[DD-PBE0 on HSE06 geometries] monoclinic HfO2 [P21/c], In on Hf's site next to Zr on Hf's site, charge +1, spin 1, about C1 symmetry, nucleus: Hf with 7 O at 2.07 to 2.19 Å, 3.71 Å from the atom with the most spin: Voronoi atomic spin population ρ = -0.017 electrons
[HSE] wurtzite gallium(III) nitride [P63mc, no. 186], Sn_Ga-Fe_Ga, charge 0, spin 2, about Cs symmetry, nucleus: Sn with 4 N at 2.00 to 2.07 Å, part of the defect, 3.25 Å from the atom with the most spin: Voronoi atomic spin population ρ = 0.001 electrons, l = 0 projected spin population in the atom's PAW sphere = -0.001 electrons, N_p↑ − N_p↓ in the atom's PAW sphere = 0.001 electrons, d-orbital spin population in the atom's PAW sphere = 0.001 electrons, f-electron spin density integrated over the atomic PAW sphere = 0.001 electrons
[r2SCAN on HSE06 geometries] diamond (carbon), Hf_C, charge -1, spin 1/2, about D2d symmetry, nucleus: C with 4 C at 1.54 to 1.55 Å, 4.37 Å from the atom with the most spin, mean of 8 alike: Voronoi atomic spin population ρ = 0.005 electrons
[PBEsol on HSE06 geometries] HfSiO4 [I41/amd], P on Si's site next to Y on Hf's site, charge -1, spin 1/2, about C1 symmetry, nucleus: Y with 8 O at 2.22 to 2.41 Å, part of the defect, 3.79 Å from the atom with the most spin (remark: this charge is never the stable one): Voronoi atomic spin population ρ = 0.002 electrons
[PBEsol on HSE06 geometries] HfZrO4 [Pc], Si on Hf's site next to Si on Hf's site, polar orthorhombic phase, Hf and Zr in alternate (001) planes, charge +1, spin 1/2, about C1 symmetry, nucleus: Si with 4 O at 1.64 to 1.67 Å, part of the defect, 2.88 Å from the atom with the most spin (remark: a lower, rearranged state exists): Voronoi atomic spin population ρ = -0.002 electrons
[r2SCAN on HSE06 geometries] monoclinic zirconium dioxide [P21/c, no. 14], Hf_Zr-Ge_Zr, charge +1, spin 1/2, about C1 symmetry, nucleus: Hf with 7 O at 2.02 to 2.26 Å, part of the defect, 2.13 Å from the atom with the most spin: Voronoi atomic spin population ρ = -0.013 electrons
[r2SCAN on HSE06 geometries] β-gallium(III) oxide [C2/m, no. 12], Fe_Ga-Al_Ga, charge 0, spin 5/2, on the Ga site with 6 O at a mean 2.00 Å and the Ga site with 6 O at a mean 2.00 Å, about C1 symmetry, nucleus: Fe with 6 O at 1.96 to 2.14 Å, part of the defect and with the most spin: Voronoi atomic spin population ρ = 4.199 electrons
[r2SCAN on HSE06 geometries] zinc-blende GaAs [F-43m], Au on Ga's site, charge +1, spin 3/2, about C3v symmetry, nucleus: Au with 4 As at 2.51 to 2.53 Å, part of the defect and with the most spin (remark: the ground state is unsure): Voronoi atomic spin population ρ = 0.424 electrons
[DD-PBE0 on HSE06 geometries] bixbyite In2O3 [Ia-3], Mg on In's site next to Zn on In's site, charge -1, spin 1/2, on the In site with 6 O at a mean 2.18 Å and the In site with 6 O at a mean 2.19 Å, about C1 symmetry, nucleus: In with 6 O at 2.13 to 2.25 Å, 4.8 Å from the atom with the most spin (remark: this charge is never the stable one): Voronoi atomic spin population ρ = 0.000 electrons
[PBEsol on HSE06 geometries] cubic Y2O3 [Ia-3], Al on Y's site next to Si on Y's site, charge 0, spin 1/2, on the Y site with 6 O at a mean 2.28 Å and the Y site with 6 O at a mean 2.28 Å, about C1 symmetry, nucleus: Al with 5 O at 1.84 to 2.08 Å, part of the defect, 5.55 Å from the atom with the most spin (remark: this charge is never the stable one): Voronoi atomic spin population ρ = 0.002 electrons
[DD-PBE0 on HSE06 geometries] diamond cubic Si [Fd-3m], Pt on Si's site next to Sn on Si's site, charge +1, spin 1/2, about Cs symmetry, nucleus: Si with 4 Si at 2.34 to 2.36 Å, 6.14 Å from the atom with the most spin, mean of 2 alike: Voronoi atomic spin population ρ = 0.037 electrons
[DD-PBE0 on HSE06 geometries] diamond-cubic Ge [Fd-3m], vanadium (V, which isn't a vacancy) on Ge's site, at the measured lattice, charge -1, spin 1, about Td symmetry, nucleus: Ge with 3 Ge at 2.44 Å and 1 V at 2.47 Å, 2.47 Å from the atom with the most spin, mean of 4 alike: Voronoi atomic spin population ρ = -0.019 electrons
[PBEsol on HSE06 geometries] A-lanthana, N_O-F_O, charge -1, spin 1/2, on the O site with 6 La at a mean 2.73 Å and the O site with 4 La at a mean 2.39 Å, about Cs symmetry, nucleus: F with 6 La at 2.73 to 2.87 Å and 5 O at 3.02 to 3.10 Å, part of the defect, 5.04 Å from the atom with the most spin (remark: this charge is never the stable one; the defect's images may have set the spin's place): Voronoi atomic spin population ρ = 0.014 electrons
[DD-PBE0 on HSE06 geometries] 4H-silicon carbide, Ti_Si-Cl_C, 4H polytype, charge +1, spin 1, on the quasi-cubic site of C and the quasi-cubic site of Si, about Cs symmetry, nucleus: Si with 4 C at 1.88 to 1.90 Å, 5.68 Å from the atom with the most spin (remark: the ground state is unsure): Voronoi atomic spin population ρ = 0.019 electrons
[r2SCAN on HSE06 geometries] zinc-blende SiGe [F-43m], Co on Si's site, an ordered alloy, charge 0, spin 1/2, about C3v symmetry, nucleus: Ge with 4 Si at 2.39 to 2.40 Å, 6.05 Å from the atom with the most spin, mean of 3 alike (remark: may be spin-contaminated): Voronoi atomic spin population ρ = 0.013 electrons
[r2SCAN on HSE06 geometries] alpha-aluminum oxide [R-3c, no. 167], H_i-Y_Al, charge 0, spin 1/2, about C1 symmetry, nucleus: Al with 6 O at 1.87 to 1.97 Å and 1 H at 1.91 Å, 1.91 Å from the atom with the most spin (remark: this charge is never the stable one): Voronoi atomic spin population ρ = 0.002 electrons
[HSE] rock-salt magnesia, Os_Mg, charge +1, spin 1/2, about D4h symmetry, nucleus: Os with 6 O at 2.07 to 2.14 Å, part of the defect and with the most spin: Voronoi atomic spin population ρ = 0.783 electrons, l = 0 projected spin population in the atom's PAW sphere = 0.038 electrons, N_p↑ − N_p↓ in the atom's PAW sphere = 0.005 electrons, d-orbital spin population in the atom's PAW sphere = 0.769 electrons, f-electron spin density integrated over the atomic PAW sphere = -0.003 electrons
[HSE] rutile germania [P42/mnm, no. 136], Cu_Ge, charge 0, spin 3/2, about Cs symmetry, nucleus: Cu with 6 O at 1.90 to 1.98 Å, part of the defect and with the most spin: Voronoi atomic spin population ρ = 1.129 electrons, l = 0 projected spin population in the atom's PAW sphere = -0.008 electrons, N_p↑ − N_p↓ in the atom's PAW sphere = -0.013 electrons, d-orbital spin population in the atom's PAW sphere = 1.152 electrons
[DD-PBE0 on HSE06 geometries] zinc-blende GaP [F-43m], vacancy of Ga next to interstitial H, charge -1, spin 1/2, about Cs symmetry, nucleus: P with 4 Ga at 2.36 to 2.38 Å, 3.82 Å from the atom with the most spin, mean of 2 alike: Voronoi atomic spin population ρ = 0.045 electrons
[DD-PBE0 on HSE06 geometries] rutile stannic oxide [P42/mnm, no. 136], Ag_Sn, charge -1, spin 1, about D2h symmetry, nucleus: Sn with 6 O at 2.02 to 2.08 Å, 3.19 Å from the atom with the most spin, mean of 2 alike: Voronoi atomic spin population ρ = -0.001 electrons
[r2SCAN on HSE06 geometries] wurtzite aluminum nitride [P63mc, no. 186], N_i-Y_Al, charge 0, spin 1/2, about Cs symmetry, nucleus: Y with 6 N at 2.16 to 2.86 Å, part of the defect, 2.28 Å from the atom with the most spin: Voronoi atomic spin population ρ = 0.042 electrons
[HSE] β-silicon nitride [P63/m, no. 176], Ir_Si, charge -2, spin 1/2, about C1 symmetry, nucleus: Si with 4 N at 1.63 to 1.75 Å, 3.16 Å from the atom with the most spin (remark: the ground state is unsure): Voronoi atomic spin population ρ = 0.006 electrons, l = 0 projected spin population in the atom's PAW sphere = 0.001 electrons, N_p↑ − N_p↓ in the atom's PAW sphere = 0.002 electrons, d-orbital spin population in the atom's PAW sphere = 0.002 electrons
[HSE] α-quartz silicon dioxide, Na_i-Al_Si, charge +1, spin 1/2, about C1 symmetry, nucleus: Si with 4 O at 1.59 to 1.68 Å, 1.68 Å from the atom with the most spin (remark: HSE06, which gave the structure, may spread the hole too far): Voronoi atomic spin population ρ = -0.008 electrons, l = 0 projected spin population in the atom's PAW sphere = -0.003 electrons, N_p↑ − N_p↓ in the atom's PAW sphere = -0.007 electrons, d-orbital spin population in the atom's PAW sphere = -0.002 electrons
[r2SCAN on HSE06 geometries] ZrSiO4 [I41/amd], vacancy of O next to a vacancy of O, charge -3, spin 1/2, about C1 symmetry, nucleus: O with 1 Si at 1.70 Å and 2 Zr at 2.10 to 2.20 Å, 3.8 Å from the atom with the most spin: Voronoi atomic spin population ρ = 0.013 electrons